First-principles data

compound  case  method  remark  result  experiment
the gas-phase ion-pair formation e⁻ + CO(OH)2 → HOCO⁺ + OH⁻ + e⁻  parent molecule: carbonic acid  r2SCAN-D4//ωB97X-D3(BJ)  not checked against measurements  thermochemical threshold E_th(0 K) 11.15 eV  -
the gas-phase dissociative ionization e⁻ + EtSH → CH2SH⁺ + CH3 + 2 e⁻  parent molecule: ethanethiol  PBE0-D3(BJ)//ωB97X-D3(BJ)  not checked against measurements  thermochemical threshold E_th(0 K) 11.12 eV  -
the gas-phase dissociative ionization e⁻ + RuO2 → RuO + O⁺ + 2 e⁻  -  PBE0-D3(BJ)//ωB97X-D3(BJ)  not checked against measurements  thermochemical threshold E_th(0 K) 18.79 eV  -
low quartz (SiO2)  nearest-neighbor H_i–H_i pair, charge 0, C2 symmetry, atom: the other of the defect's two H, with 1 H as neighbours  r²SCAN  -  ω_E (stiffest axis, all other atoms clamped) 3226 1/cm; Einstein wavenumber along the intermediate principal axis (all other atoms fixed) 762 1/cm; lowest vibrational wavenumber from the single-atom partial Hessian (all other atoms frozen) 594 1/cm  -
amorphous In-Ga mixed oxide with a molar In-to-Ga ratio of 1:1  O atom (bonded to 1 In and 2 Ga; 3.74 Å from the defect) at interstitial H (charge +1; as a hydroxyl; nearest metals Ga at 2.4 Å, In at 2.6 Å, In at 2.6 Å, In at 2.9 Å and In at 3.2 Å)  r²SCAN  not checked against measurements; a learned potential made the glass; without the cell's charged background, about 0.2 eV higher per unit of positive charge; with the core hole its sign may differ  O 1s binding energy shift in the initial-state approximation, relative to the O mean in the pristine film -0.22 eV; O 1s binding energy shift in the initial-state approximation, relative to the same atom without the defect 0.15 eV  -
Si  Te_Si, in its lowest form at each charge  HSE06  -  trap level E_t − E_v (+2/+1) 0.72 eV; pressure coefficient of the (+2/+1) transition level relative to the valence band maximum -7 meV/GPa; pressure coefficient of E_C − ε(+2/+1) -10 meV/GPa  Si (Fd-3m): defect level above the valence band 0.73 eV (for Te, double donor, Te+/Te2+ (A-center), optical threshold, approximate, photo-ESR)
MoN/o-Hf0.5Zr0.5O2/MoN stack in short circuit ((001)-oriented Pca2_1 film, N-terminated (0001) electrodes)  8 cation planes thick, ordered alloy, NiAs-type MoN strained to fit the film, abrupt single-domain model, polarization counted from cubic fluorite  PBEsol on r2SCAN+rVV10 geometries  the same calculation in r2SCAN+rVV10 missed its lab check; the electrode is strained by up to 8.1%; an electrode reconstructed; includes any change in the interface's bonding  switching-induced shift of the electron injection barrier (P away from minus toward the electrode) -0.35 eV  -
reaction Ni(EtCp)2* → Ni(cyclo[C(CHCH3)CHCHCHCH])(EtCp)* + H* on Ni(111)  -  optB88-vdW//rev-vdW-DF2  this method puts whole depositions too far uphill  reaction energy E_rxn, non-interacting separate adsorbates -1.50 eV  -
bulk GaN (P63mc) in which beryllium occupies 6.25% of the gallium positions (impurity density 2.7×10²¹ cm⁻³)  periodic array of neutral dopants, at the undoped r2SCAN lattice, no spin-orbit coupling  TASK on r2SCAN geometries  not checked against measurements; the Fermi level is uncertain  penetration of the Fermi level into the valence band 0.240 eV; energy difference between the conduction band edge and the Fermi level (E_c − E_F) 3.258 eV  -
gaseous TiF3(NH3)  name: amminetrifluorotitanium  ωB97X-D3(BJ)  -  widest angle at titanium between Ti–F and Ti–N bonds 100 degrees  -
amorphous In-Ga-Zn-O (In:Ga:Zn = 2:1:1)  O atom (neighbours Ga at 1.85 Å (which has 4 O), In at 2.14 Å (5 O), In at 2.16 Å (4 O), In at 2.62 Å (6 O); 2.67 Å from the defect) at interstitial H (charge -1; as H on metal; nearest metals In at 1.9 Å, In at 1.9 Å, In at 2.9 Å, Zn at 3.3 Å and Ga at 3.4 Å)  r²SCAN  not checked against measurements; a learned potential made the glass; usually not the lowest form at this charge; without the cell's charged background, about 0.2 eV higher per unit of positive charge; with the core hole its sign may differ  O 1s binding energy shift in the initial-state approximation, relative to the O mean in the pristine film 0.10 eV; O 1s binding energy shift in the initial-state approximation, relative to the same atom without the defect 0.64 eV  -
amorphous In-Ga-Zn-O (In:Ga:Zn = 1:1:2)  O atom (neighbours Zn at 1.95 Å (which has 5 O), Zn at 1.98 Å (4 O), In at 2.13 Å (4 O), Zn at 2.13 Å (4 O); 3.34 Å from the defect) at an O vacancy (charge +1; the missing O was bonded to 2 In and 2 Zn; nearest metals Zn at 1.9 Å, In at 2.0 Å, In at 2.5 Å, Zn at 3.0 Å and Ga at 3.4 Å)  LAK on r2SCAN geometries  a learned potential made the glass; this form is never the stable one in HSE06  s contribution to the local spin moment in the PAW sphere 0.005 electrons; p spin population ρ_p inside the atom's PAW sphere 0.069 electrons  -
surface-bound CH2C(CH)C(CH2)CH2 on aluminum-terminated RuAl(100)  -  rev-vdW-DF2  -  total net Bader charge summed over the adsorbate atoms -2.34 e; work function shift on adsorption at 1 adsorbate per 1.07 nm² 0.64 eV; highest harmonic vibrational frequency of the adsorbate 3084 1/cm  -
polar Pca2₁ HfO2 containing Nd on 6.25% of cation sites together with compensating O-site vacancies on 1.56% of O sites  stress-free, one quasi-random Hf30Nd2O63 cell, uniform polarization reversal through the tetragonal structure  HSE06 on r2SCAN+rVV10 geometries  not checked against measurements; the tetragonal structure is distorted  energy barrier to polarisation reversal, ΔE_b 50.2 meV per formula unit  -
gaseous [AlH3]2  name: aluminium trihydride dimer  ωB97X-D3(BJ)  -  Hirshfeld (stockholder) charge of each Al atom 0.40 e; minimum Hirshfeld atomic charge q(H) -0.15 e; most positive H net atomic charge by Hirshfeld partitioning -0.10 e  -
low-density a-InGaZnO4 model with ρ = 5.24 g·cm⁻³  In atom (bonded to 5 O; 2.48 Å from the defect) at an O vacancy holding one H (charge -1; as H on metal; the missing O was bonded to 2 In and 1 Ga; nearest metals Ga at 1.8 Å, In at 2.2 Å, In at 2.5 Å, Ga at 3.2 Å and In at 3.5 Å)  r²SCAN  not checked against measurements; a learned potential made the glass; metals trap two of the electrons, and in HSE06 such forms are almost never as stable as charge +1; includes a lasting rearrangement of the glass; without the cell's charged background, about 0.2 eV higher per unit of positive charge; with the core hole its sign may differ  In 1s binding energy shift in the initial-state approximation, relative to the In mean in the pristine film 0.28 eV; In 1s binding energy shift in the initial-state approximation, relative to the same atom without the defect 0.37 eV  -